{"formula": "Si–Rb pair (neutral atoms, isolated)", "case": "vs. E_cm, classical scattering on the repulsive part of V(r), lowest state found", "xc": "scalar-relativistic Hartree-Fock", "remark": "not checked against measurements", "momentum-transfer cross section (at 100 eV) [Å²]": 4.08, "momentum-transfer cross section (at 300 eV) [Å²]": 2.24, "momentum-transfer cross section (at 1000 eV) [Å²]": 1.06, "momentum-transfer cross section (at 3000 eV) [Å²]": 0.491}
{"formula": "the reactant complex of the gas-phase ligand exchange Pt(MeCp)(CH3)3 + AlCl3 → Pt(CH3)3Cl + Al(MeCp)Cl2", "case": "singlet", "xc": "ωB97X-D3(BJ)", "entropy at 298 K and 1 bar relative to the separated reactants [J/(mol K)]": -179.7, "total Hirshfeld charge on the first reactant's atoms [e]": 0.35}
{"formula": "the reaction NH2NH* → NH2N* + H* on Rh(111)", "xc": "rev-vdW-DF2", "remark": "this method missed its lab check", "activation barrier from the adsorbed reactant [eV]": 1.24}
{"formula": "Mo", "sg": "Im3̄m", "case": "substitutional silver (Ag_Mo)", "xc": "LAK + defect scattering theory", "residual resistivity in the dilute limit [μΩ cm per at.%]": 6.26}
{"formula": "H⁻ + CH₂CCN⁺ ion-pair channel of gas-phase CH₂=CHCN under electron impact", "case": "parent molecule: acrylonitrile", "xc": "B2GP-PLYP-D3(BJ)//ωB97X-D3(BJ)", "remark": "not checked against measurements", "thermochemical threshold energy at 0 K [eV]": 13.16}
{"formula": "the gas-phase reaction [GaF]2 → 2 GaF", "xc": "ωB97M-V//PBE0-D3(BJ)", "dissociation enthalpy at 298 K [kJ/mol]": 90.1, "Gibbs energy of reaction at 298 K and 1 bar [kJ/mol]": 50, "Gibbs energy of reaction at 500 K and 1 bar [kJ/mol]": 23, "Gibbs energy of reaction at 700 K and 1 bar [kJ/mol]": -3}
{"formula": "tungstenite (WS₂)", "sg": "P6₃/mmc", "case": "substitutional copper impurity at the tungsten site (Cu_W), atoms exchanged with reservoirs of the pure elements", "xc": "r2SCAN+rVV10 with HSE06 band edges", "remark": "not checked against measurements", "formation energy with Fermi level in mid gap [eV]": 5.51, "most stable charge with Fermi level in mid gap [e]": -1}
{"formula": "aqueous [Ga(C₇H₃NO₄)(H₂O)₃]⁺ ion", "case": "octahedral, singlet, ligand bound by 2 carboxyl O and 1 ring N; ligand, in any protonation state: dipicolinate", "xc": "B3LYP-D4/C-PCM with 12 explicit outer waters", "mean bond length from Ga to the ligand's ring N [Å]": 2.013, "mean bond length from Ga to the ligand's carboxyl O [Å]": 2.031, "mean bond length from Ga to water [Å]": 1.981, "number of hydrogen bonds donated to the outer waters": 6, "number of hydrogen bonds accepted from the outer waters": 5}
{"formula": "4H-SiC", "sg": "P63mc", "case": "As on Si's site next to interstitial C, 4H polytype, charge -1, on the Si site with 4 C at 1.89 to 1.90 Å, atom: As with 4 C at 1.74 to 1.94 Å, part of the defect", "xc": "PBEsol ΔSCF on r2SCAN geometries", "remark": "such values missed their lab check", "core-level As 3d binding-energy shift (relative to As on Si's site at charge +1) [eV]": -1.80}
{"formula": "clean beta-phase Ga₂O₃(010) substrate after NF₃ adsorption", "case": "adsorbed without dissociation, 0.73/nm²", "xc": "HSE06-D3//r2SCAN+rVV10", "remark": "not checked against measurements; the surface is metastable, as it has a lower form; at best metastable, as a reacted form is lower in r2SCAN+rVV10", "adsorption energy (negative if bound) [eV]": -0.36}
{"formula": "surface reaction HCOO_ads → CO₂_ads + H_ads on single-crystal Ru(101̄5)", "xc": "optB88-vdW//rev-vdW-DF2", "remark": "the same calculation in rev-vdW-DF2 missed its lab check", "activation barrier from the adsorbed reactant [eV]": 1.22}
{"formula": "clean W(110)", "case": "reaction HfCl4 → HfCl3* + Cl* at a full inhibitor layer of benzenethiol (bound by PhSH → C6H5* + S* + ½ H2; 2.0 per nm²), less one molecule per cell,, 1.48 nm² periodic slab, gas held at 10 Pa", "xc": "transition-state theory on optB88-vdW//r2SCAN+rVV10", "remark": "not checked against measurements; with estimated vibrations", "Arrhenius activation energy of the reaction from the adsorbed state (250 °C) [eV]": 0.27, "log10 of the rate constant of the reaction from the adsorbed state in s⁻¹ (250 °C)": 10.6, "log10 of the reverse rate constant in s⁻¹ (250 °C)": 8.3, "log10 of the forward rate per site in s⁻¹, ignoring the reverse reaction (250 °C)": 4.1}
{"formula": "gaseous ZrCl2(NEt2)", "case": "name: dichloro(diethylamido)zirconium", "xc": "ωB97X-D3(BJ)", "shortest Zr-Cl distance (center to ligand) [Å]": 2.358, "longest Zr-Cl distance (center to ligand) [Å]": 2.372, "Zr-N distance [Å]": 1.993, "Cl-Zr-Cl angle [degrees]": 121, "smallest Cl-Zr-N angle [degrees]": 118, "largest Cl-Zr-N angle [degrees]": 120}
{"formula": "S–Te pair (neutral atoms, isolated)", "case": "lowest-energy state found, with respect to the isolated atoms", "xc": "scalar-relativistic ωB97M-V", "remark": "not checked against measurements", "interaction energy (1.3 Å apart) [eV]": 43.02, "interaction energy (1.4 Å apart) [eV]": 27.16, "interaction energy (1.5 Å apart) [eV]": 16.12, "interaction energy (1.6 Å apart) [eV]": 8.606, "interaction energy (1.8 Å apart) [eV]": 0.389, "interaction energy (2 Å apart) [eV]": -2.743}
{"formula": "BP", "sg": "F4̄3m", "case": "Mn_B at the (111) CTB, rotational twin, charge state -1", "xc": "r2SCAN", "remark": "the charge may not stay on the guest", "magnetic moment of Mn (on the site nearest the fault plane) [μB]": 3.71, "magnetic moment of Mn (far from the fault) [μB]": 0.67}
{"formula": "Si–Cl bond cleavage in SiCl₃-Cl by F⁻ in aqueous solution", "case": "associative pathway, 3 additional explicit waters, etchant concentration 1 mol/L", "xc": "ωB97M-V/SMD//B3LYP-D4", "remark": "this method missed its lab check; rough, as its top isn't a saddle", "Gibbs energy barrier at 25 °C (largest rise from the reactants or any minimum reached first) [kJ/mol]": 39.5, "log10 of the Eyring rate per bond in s⁻¹ (25 °C, 1 mol/L of etchant)": 5.9}
{"formula": "the gas-phase dissociative electron attachment e⁻ + GaH2(NHtBu) → GaH2 + NHtBu⁻", "xc": "B2GP-PLYP-D3(BJ)//ωB97X-D3(BJ)", "remark": "not checked against measurements", "thermochemical threshold energy at 0 K [eV]": 3.07}
{"formula": "gaseous NbFCl2⁺", "case": "doublet, cation of: dichlorofluoroniobium", "xc": "ωB97X-D3(BJ)", "Hirshfeld charge on the Nb atom [e]": 1.08, "Hirshfeld charge on the F atom [e]": -0.14, "Hirshfeld charge on each Cl atom [e]": 0.03, "Hirshfeld spin population on the Nb atom": 0.97, "Hirshfeld spin population on the F atom": 0.01, "Hirshfeld spin population on each Cl atom": 0.01}
{"formula": "Al/Co-terminated CoAl(110) with adsorbed AlH₂Cl", "xc": "rev-vdW-DF2", "remark": "this method missed its lab check on binding energies", "harmonic free energy of adsorption at 10 Pa (200 °C) [eV]": -2.34, "harmonic free energy of adsorption at 10 Pa (300 °C) [eV]": -2.11, "harmonic free energy of adsorption at 10 Pa (400 °C) [eV]": -1.87}
{"formula": "tetragonal (P42/nmc) ZrO2 with Ba on 3.12% of the cation sites and compensating vacancies on 1.56% of the O sites", "case": "clamped to the polar phase's (111) plane at +1% biaxial strain, in its own lowest orientation, one quasi-random Zr31BaO63 cell", "xc": "r2SCAN+rVV10", "remark": "the tetragonal cell is distorted, and is tetragonal only on average", "mean Bader charge of Ba [e]": 1.54, "mean Bader charge of Zr [e]": 2.69, "mean Bader charge of O [e]": -1.35}
{"formula": "amorphous In-Ga-Zn oxide (In:Ga:Zn = 4:2:3)", "case": "O atom (bonded to 2 In and 2 Zn at 1.98 to 2.25 Å), defect-free, quenched sample 6", "xc": "HSE06 on r2SCAN geometries", "remark": "such values missed their lab check; a learned potential made the glass", "quadrupole coupling C_Q of ¹⁷O [MHz]": 2.66}
{"formula": "gaseous ClO2F", "case": "name: fluorodioxochlorine", "xc": "ωB97M-V without VV10//ωB97X-D3(BJ)", "dipole moment [D]": 1.79}
{"formula": "w-AlN", "case": "substitutional arsenic impurity at the aluminum site (As_Al), q = 0", "xc": "r2SCAN", "remark": "such values missed their lab check, which had only other elements", "initial-state Al 2p binding-energy shift from the perfect crystal (mean over 6 atoms 3.1 Å from the defect's centre) [eV]": 0.28, "initial-state Al 2p binding-energy shift from the perfect crystal (mean over 3 atoms 3.2 Å from the defect's centre, the lower in value of 2 sorts there) [eV]": -0.31, "initial-state Al 2p binding-energy shift from the perfect crystal (mean over 2 atoms 3.2 Å from the defect's centre, the higher in value of 2 sorts there) [eV]": 0.08, "initial-state Al 2p binding-energy shift from the perfect crystal (one atom 4.7 Å from the defect's centre) [eV]": -0.19}
{"formula": "(CH₃)₃CNH_ads → (CH₃)₃CN_ads + H_ads on silicon-terminated Mo₅Si₃(110)", "xc": "r2SCAN+rVV10//rev-vdW-DF2", "remark": "not checked against measurements", "reaction energy (each species adsorbed separately) [eV]": -0.34}
{"formula": "dissociative ionization of gaseous W(CO)(PH₃) by electron impact to give W(PH₃) + CO⁺ + 2 e⁻", "xc": "r2SCAN-D4//ωB97X-D3(BJ)", "remark": "not checked against measurements; a ground state's spin is unsure", "thermochemical threshold energy at 0 K [eV]": 16.23}
{"formula": "Zn segregated at the Σ9 (221)[11̄0] symmetric tilt grain boundary in fcc Cu", "case": "one segregated atom for every 0.77 nm² of boundary", "xc": "r2SCAN", "remark": "this method missed its lab check", "segregation energy from a substitutional site in bulk Cu (negative if bound) (most stable site) [eV]": -0.05}
{"formula": "orthorhombic Hf0.5Zr0.5O2(100) on amorphous SiO2", "case": "O atom (bonded to 2 Zr at 2.04 to 2.25 Å and 2 Hf at 2.24 to 2.28 Å; 2.3 Å from the defect's centre; 2.4 Å into the orthorhombic Hf0.5Zr0.5O2 from the interface) at an O vacancy (charge 0; 3.0 Å into the orthorhombic Hf0.5Zr0.5O2 from the interface) in a stack", "xc": "HSE06 ΔSCF", "remark": "atoms' shifts narrowly missed their lab check; one small model of the interface; the alloy is an ordered stand-in", "core-level O 1s binding-energy shift (relative to the same atom without the defect) [eV]": 0.00}
{"formula": "aqueous-phase Si–N bond breaking by H₃PO₄ in silicon nitride modeled by the Si(NH₂)₂F-NHSiH₃ cluster", "case": "1 further explicit water, etchant at 1 mol/L, an alternative to the lowest path found, associative path", "xc": "ωB97M-V/SMD//B3LYP-D4", "remark": "this method missed its lab check; ωB97M-V's Si-N barriers are far below those from measured etch rates", "Gibbs energy barrier at 25 °C (largest rise from the reactants or any minimum reached first) [kJ/mol]": 42.5}
{"formula": "amorphous oxide with a metal composition of In:Ga:Zn = 2:1:1", "case": "O atom (bonded to 1 In and 3 Zn; 2.99 Å from the defect) at an O vacancy holding one H (charge -1; as H on metal; the missing O was bonded to 1 In, 1 Ga and 1 Zn; nearest metals Zn at 1.9 Å, In at 2.2 Å, Ga at 2.4 Å, Ga at 3.0 Å and Ga at 3.4 Å)", "xc": "HSE06 on r2SCAN geometries", "remark": "such values missed their lab check; a learned potential made the glass; metals trap two of the electrons, and in HSE06 such forms are almost never as stable as charge +1; includes a lasting rearrangement of the glass", "quadrupole coupling C_Q of ¹⁷O [MHz]": -2.58}
{"formula": "α-Al2O3", "sg": "R-3c", "case": "C on Al's site, charge +1, C3 symmetry", "xc": "r2SCAN", "mean distance from C to 3 O neighbours (for the defect's C) [Å]": 1.298, "net spin moment [μB]": 0}
{"formula": "O vacancy with one extra N atom near the interface between (001)-oriented bixbyite In₂O₃ and an amorphous Al₂O₃ overlayer", "case": "7.3 Å deep in bixbyite-phase In₂O₃, relative to interface 1", "xc": "HSE06", "remark": "one site in one model; shallow levels aren't counted; includes a wider rearrangement of the stack", "stable charge with the Fermi level at the VBM of bixbyite In2O3 [e]": 3, "stable charge with the Fermi level at the CBM of bixbyite In2O3 [e]": -1}
{"formula": "non-crystalline InGaZnO₄ formed by cooling at 3 kelvin per picosecond", "case": "Ga atom (bonded to 4 O; 3.36 Å from the defect) at an O vacancy holding two H (charge +2; as one H on metal and a hydroxyl; the missing O was bonded to 1 In, 1 Ga and 1 Zn; nearest metals In at 2.0 Å, Ga at 2.0 Å, Zn at 2.5 Å, Zn at 2.9 Å and Ga at 2.9 Å)", "xc": "r2SCAN", "remark": "not checked against measurements; a learned potential made the glass; without the cell's charged background, about 0.2 eV higher per unit of positive charge; with the core hole its sign may differ", "initial-state Ga 1s binding-energy shift (relative to its element's mean in the defect-free film) [eV]": -0.05, "initial-state Ga 1s binding-energy shift (relative to the same atom without the defect) [eV]": 0.26}